DFT results

With DFT (PBEsol), we obtain for SrZrPt₄ (F4̄3m) (+0.75% biaxial strain parallel to (110)) a computed bandgap energy of 0.0 eV.